We ran DFT (PBEsol) on In₂HfN₃ (No. 164) and found that its cell volume per atom is 12.5 A^3/atom.

When GeBi₂SeTe₃ (No. 160) (biaxially strained by +3.6% in the (112̄0) plane) is calculated with rVV10, the cell volume per atom is 34.3 A^3/atom.